Calculated properties

## (10-11)-oriented Ti₅Si₃ contact on (001)-oriented silicon, with arsenic substituted for silicon at the interface, areal density 1.69 × 10¹⁴ cm⁻²
HSE06 results
remark: another sort of site lies lower; the contact is strongly strained; an idealized interface; the same calculation in r2SCAN failed its lab check
energy difference ΔE for Si-site substitution in bulk-like Si, measured from the main interface site: 1.17 eV
energy for Si-site substitution in the third atomic layer of Si with respect to the main interfacial site: 0.75 eV
energy on the Si site in the fourth atomic layer of Ti₅Si₃ relative to the main interface site: 0.00 eV
energy for Si-site substitution in the Ti₅Si₃ interior with respect to the main interfacial site: -0.04 eV

## Bi in place of N at the interface of Al0.25Ga0.75N on GaN(0001), 2.85×10¹⁴ per cm²
HSE06 results
energy for N-site substitution in the GaN interior with respect to the main interfacial site: 0.02 eV
energy on the N site in the fourth atomic layer of GaN relative to the main interface site: 0.00 eV
energy for N-site substitution in the second GaN atomic layer with respect to the main interfacial site: 0.02 eV
energy for N-site substitution in the Al₀.₂₅Ga₀.₇₅N interior with respect to the main interfacial site: 0.42 eV

## As in place of Si at the interface of SiO2 on Si(111), abrupt model, 1.95×10¹⁴ per cm²
HSE06 results
remark: energies inside the oxide are probably several eV too high; an idealized interface; this method failed its lab check
energy difference ΔE for Si-site substitution in bulk-like Si, measured from the main interface site: 0.09 eV
site energy when replacing a host atom in the second silicon atomic layer, with the main interface site taken as zero: 0.00 eV
energy for Si-site substitution in the SiO₂ interior with respect to the main interfacial site: 6.33 eV

## substitutional Se impurity (Ge or Si site) at the SiO₂/Si₀.₇₅Ge₀.₂₅(001) interface, areal density 1.66 × 10¹⁴ cm⁻²
r2SCAN results
remark: another sort of site lies lower; energies inside the oxide are probably several eV too high; a lone dopant may differ; an idealized interface; this method failed its lab check
site energy w.r.t. the main interface site (substituting for Si, 1st Si₀.₇₅Ge₀.₂₅ atomic layer): 3.57 eV
site preference energy for O substitution in the interface, measured from the main interface site: -1.28 eV
energy for O-site substitution in the SiO₂ interior with respect to the main interfacial site: -1.19 eV
energy for Si-site substitution in the SiO₂ interior with respect to the main interfacial site: 7.75 eV

## Si→In substitution at the NiSi₂/Si(111) interface (type B), areal density 1.95 × 10¹⁴ cm⁻²
HSE06 results
remark: an idealized interface; the same calculation in r2SCAN failed its lab check
energy difference ΔE for Si-site substitution in bulk-like Si, measured from the main interface site: 1.02 eV
energy for Si-site substitution in the third atomic layer of Si with respect to the main interfacial site: 0.99 eV
site energy w.r.t. the main interface site (substituting for Si, 1st NiSi₂ atomic layer): 0.00 eV
energy for Si-site substitution in the NiSi₂ interior with respect to the main interfacial site: 0.00 eV

## Te substituting for N at the Pd(001)/GaN(0001) interface, areal density 1.42 × 10¹⁴ cm⁻²
r2SCAN results
remark: an idealized interface; this method failed its lab check on Si and Ge
energy for N-site substitution in the GaN interior with respect to the main interfacial site: 3.40 eV
relative energy (N-site substitution in the 6th GaN atomic layer vs. main interfacial site): 2.80 eV
energy on the N site in the fourth atomic layer of GaN relative to the main interface site: 2.25 eV
energy for N-site substitution in the second GaN atomic layer with respect to the main interfacial site: 0.00 eV

## interfacial Cd impurity occupying the Al, Ga or In site in the In₀.₅Al₀.₅P-on-In₀.₅Ga₀.₅P(001) heterostructure, areal density 1.55 × 10¹⁴ cm⁻²
HSE06 results
energy for Ga-site substitution in the In₀.₅Ga₀.₅P interior with respect to the main interfacial site: -0.02 eV
energy on the Ga site in the fourth atomic layer of In₀.₅Ga₀.₅P relative to the main interface site: 0.00 eV
energy for Ga-site substitution in the second In₀.₅Ga₀.₅P atomic layer with respect to the main interfacial site: 0.01 eV
energy for Al-site substitution in the In₀.₅Al₀.₅P interior with respect to the main interfacial site: 0.10 eV

## O_i at the Y₃Si₅(0001)/Si(111) interface, areal density 1.3 × 10¹⁴ cm⁻²
r2SCAN results
remark: another sort of site lies lower; an idealized interface; this method failed its lab check
energy of an interstitial in bulk Si relative to the main interface site: 1.57 eV
energy difference, interfacial interstitial minus principal interface site: 0.00 eV
E_rel of an interstitial in the Y₃Si₅ interior vs. the main interface site: 1.02 eV
energy for Si-site substitution in the Y₃Si₅ interior with respect to the main interfacial site: 0.79 eV

## B in place of Si at the interface of CaF2 on Si(111), 1.95×10¹⁴ per cm²
r2SCAN results
remark: an idealized interface; this method failed its lab check
energy difference ΔE for Si-site substitution in bulk-like Si, measured from the main interface site: -0.04 eV
E(Si site, 6th atomic layer of Si) − E(main interface site): -0.04 eV
energy for Si-site substitution in the third atomic layer of Si with respect to the main interfacial site: 0.00 eV
site energy when replacing a host atom in the second silicon atomic layer, with the main interface site taken as zero: 0.31 eV
substitutional impurity energy in the first atomic plane of silicon, referenced to the principal interfacial site: 0.44 eV

## As in place of Ge or Si at the interface of NiSi0.5Ge0.5(10-1) on Si0.5Ge0.5(111), 1.88×10¹⁴ per cm²
HSE06 results
remark: an idealized interface; the same calculation in r2SCAN failed its lab check
energy for Ge-site substitution in the Si₀.₅Ge₀.₅ interior with respect to the main interfacial site: 1.18 eV
ΔE vs. main interface site (Si site, 3rd atomic layer of Si₀.₅Ge₀.₅): 0.99 eV
site energy w.r.t. the main interface site (substituting for Ge, 1st NiSi₀.₅Ge₀.₅ atomic layer): 0.00 eV
energy for Ge-site substitution in the NiSi₀.₅Ge₀.₅ interior with respect to the main interfacial site: 0.66 eV

## sulfur occupying Ge or Si lattice sites at the interface of Si₀.₅Ge₀.₅ on (110)-oriented silicon, areal density 1.19 × 10¹⁴ cm⁻²
r2SCAN results
remark: the alloy is an ordered stand-in
site energy w.r.t. the main interface site (substituting for Ge, 1st Si₀.₅Ge₀.₅ atomic layer): 0.00 eV
energy difference, interfacial interstitial minus principal interface site: -0.04 eV
energy for Ge-site substitution in the second Si₀.₅Ge₀.₅ atomic layer with respect to the main interfacial site: 0.02 eV
energy for Ge-site substitution in the Si₀.₅Ge₀.₅ interior with respect to the main interfacial site: -0.03 eV
energy for Si-site substitution in the Si₀.₅Ge₀.₅ interior with respect to the main interfacial site: 0.10 eV
E_rel of an interstitial in the Si₀.₅Ge₀.₅ interior vs. the main interface site: -0.04 eV

## Pt_Ni at the NiAl(001)/GaAs(001) interface, areal density 1.56 × 10¹⁴ cm⁻²
HSE06 results
remark: an idealized interface; the same calculation in r2SCAN failed its lab check on Si and Ge
energy for Ni-site substitution in the second NiAl atomic layer with respect to the main interfacial site: 0.00 eV
energy for Ni-site substitution in the NiAl interior with respect to the main interfacial site: 0.17 eV

## (010)-oriented TiGe₂ contact on (001)-oriented germanium, with antimony substituted for germanium at the interface, areal density 1.24 × 10¹⁴ cm⁻²
HSE06 results
remark: the contact is strongly strained; an idealized interface; the same calculation in r2SCAN failed its lab check
energy difference ΔE for Ge-site substitution in bulk-like Ge, measured from the main interface site: 1.15 eV
energy for Ge-site substitution in the third atomic layer of Ge with respect to the main interfacial site: 0.40 eV
substitutional impurity energy in the first atomic plane of germanium, referenced to the principal interfacial site: 0.00 eV
energy for Ge-site substitution in the second TiGe₂ atomic layer with respect to the main interfacial site: 0.02 eV
energy for Ge-site substitution in the TiGe₂ interior with respect to the main interfacial site: 0.38 eV

## Sn_Ge at the GeO₂/Ge(001) heterointerface, areal density 1.55 × 10¹⁴ cm⁻²
r2SCAN results
remark: energies inside the oxide are probably several eV too high; an idealized interface; this method failed its lab check
energy difference ΔE for Ge-site substitution in bulk-like Ge, measured from the main interface site: 0.08 eV
E(Ge site, 6th atomic layer of Ge) − E(main interface site): 0.06 eV
energy for Ge-site substitution in the third atomic layer of Ge with respect to the main interfacial site: 0.00 eV
site energy when replacing a host atom in the second germanium atomic layer, with the main interface site taken as zero: 0.11 eV
substitutional impurity energy in the first atomic plane of germanium, referenced to the principal interfacial site: 0.12 eV
energy for Ge-site substitution in the GeO₂ interior with respect to the main interfacial site: 0.63 eV

## substitutional Cd impurity (Ga or In site) at the In₀.₅Ga₀.₅As/InP(001) interface, areal density 1.43 × 10¹⁴ cm⁻²
HSE06 results
energy for In-site substitution in the InP interior with respect to the main interfacial site: 0.25 eV
site energy w.r.t. the main interface site (substituting for In, 1st InP atomic layer): 0.03 eV
energy for Ga-site substitution in the second In₀.₅Ga₀.₅As atomic layer with respect to the main interfacial site: 0.00 eV
energy for Ga-site substitution in the In₀.₅Ga₀.₅As interior with respect to the main interfacial site: -0.07 eV

## substitutional Si impurity (Al or Ga site) at the Al₀.₅Ga₀.₅As/GaAs(001) interface, areal density 1.56 × 10¹⁴ cm⁻²
r2SCAN results
energy for Al-site substitution in the Al₀.₅Ga₀.₅As interior with respect to the main interfacial site: 0.02 eV
energy for Ga-site substitution in the Al₀.₅Ga₀.₅As interior with respect to the main interfacial site: 0.00 eV

## Bi_Ge or Bi_Si at the Si₀.₅Ge₀.₅/Ge(001) heterointerface, areal density 1.55 × 10¹⁴ cm⁻²
HSE06 results
remark: the alloy is an ordered stand-in
energy difference ΔE for Ge-site substitution in bulk-like Ge, measured from the main interface site: 0.08 eV
site energy w.r.t. the main interface site (substituting for Ge, 1st Si₀.₅Ge₀.₅ atomic layer): 0.00 eV
energy for Ge-site substitution in the second Si₀.₅Ge₀.₅ atomic layer with respect to the main interfacial site: 0.01 eV
energy for Ge-site substitution in the Si₀.₅Ge₀.₅ interior with respect to the main interfacial site: -0.03 eV

## H as an interstitial at the interface of Al0.5Ga0.5As on GaAs(001), 1.56×10¹⁴ per cm²
r2SCAN results
E_rel of an interstitial in the GaAs interior vs. the main interface site: 0.07 eV
energy difference, interfacial interstitial minus principal interface site: 0.00 eV
E_rel of an interstitial in the Al₀.₅Ga₀.₅As interior vs. the main interface site: -0.04 eV

## boron replacing silicon at the interface of C54 TiSi₂(311) on Si(111), areal density 1.3 × 10¹⁴ cm⁻²
HSE06 results
remark: another sort of site lies lower; a nearly equal site gives another shift; the contact is strongly strained; a lone dopant may differ; an idealized interface; the same calculation in r2SCAN failed its lab check
energy difference ΔE for Si-site substitution in bulk-like Si, measured from the main interface site: 0.94 eV
energy for Si-site substitution in the third atomic layer of Si with respect to the main interfacial site: 0.18 eV
site energy when replacing a host atom in the second silicon atomic layer, with the main interface site taken as zero: 0.09 eV
substitutional impurity energy in the first atomic plane of silicon, referenced to the principal interfacial site: 0.00 eV
site energy of the impurity at a bulk Si lattice site in C54-phase TiSi₂ with respect to the main interface site: 1.90 eV

## Ge_Ga substitutional defect at the interface between Au(001) and GaAs(001), areal density 1.56 × 10¹⁴ cm⁻²
r2SCAN results
remark: an idealized interface; this method failed its lab check on Si and Ge
energy for Ga-site substitution in the GaAs interior with respect to the main interfacial site: 0.93 eV
energy at the Ga site in the seventh atomic layer of GaAs relative to the main interface site: 0.78 eV
ΔE vs. main interface site (Ga site, 3rd atomic layer of GaAs): 0.30 eV
site energy w.r.t. the main interface site (substituting for Ga, 1st GaAs atomic layer): 0.00 eV

## substitutional Hf impurity (Ge or Si site) at the SiO₂/Si₀.₇₅Ge₀.₂₅(001) interface, areal density 1.66 × 10¹⁴ cm⁻²
r2SCAN results
remark: energies inside the oxide are probably several eV too high; a lone dopant may differ; an idealized interface; this method failed its lab check
energy for Si-site substitution in the Si₀.₇₅Ge₀.₂₅ interior with respect to the main interfacial site: 3.55 eV
relative energy (Si-site substitution in the 6th Si₀.₇₅Ge₀.₂₅ atomic layer vs. main interfacial site): 3.50 eV
ΔE vs. main interface site (Ge site, 3rd atomic layer of Si₀.₇₅Ge₀.₂₅): 3.40 eV
site energy w.r.t. the main interface site (substituting for Si, 1st Si₀.₇₅Ge₀.₂₅ atomic layer): 1.21 eV
site preference energy for Si substitution in the interface, measured from the main interface site: 0.00 eV
energy for Si-site substitution in the SiO₂ interior with respect to the main interfacial site: 0.01 eV

## H as an interstitial at the interface of Al0.25Ga0.75As on GaAs(001), 1.56×10¹⁴ per cm²
HSE06 results
E_rel of an interstitial in the GaAs interior vs. the main interface site: 0.05 eV
energy difference, interfacial interstitial minus principal interface site: 0.00 eV
E_rel of an interstitial in the Al₀.₂₅Ga₀.₇₅As interior vs. the main interface site: 0.00 eV

## F interstitial at the B-type NiSi₂(111)/Si(111) interface, areal density 1.95 × 10¹⁴ cm⁻²
HSE06 results
remark: another sort of site lies lower; an idealized interface; the same calculation in r2SCAN failed its lab check
energy of an interstitial in bulk Si relative to the main interface site: 0.80 eV
energy difference, interfacial interstitial minus principal interface site: 0.00 eV
E_rel of an interstitial in the NiSi₂ interior vs. the main interface site: 2.06 eV

## bismuth occupying Ge or Si lattice sites at the interface of Si₀.₅Ge₀.₅ on (001)-oriented silicon, areal density 1.69 × 10¹⁴ cm⁻²
r2SCAN results
remark: the alloy is an ordered stand-in
energy for Si-site substitution in the Si₀.₅Ge₀.₅ interior with respect to the main interfacial site: 0.07 eV
energy for Ge-site substitution in the Si₀.₅Ge₀.₅ interior with respect to the main interfacial site: 0.04 eV